Calculated properties

At the PBEsol+D3(BJ) level, the lithium copper oxide LiCuO (I4/mmm, #139) (+2.25% shear strain between [110] and [001]) shows a calculated band-gap energy of 1.30 eV.